First-principles data

GeSi2C2Sn (P3m1, No. 156) / GGA-PBE / V/N: 16 A^3/atom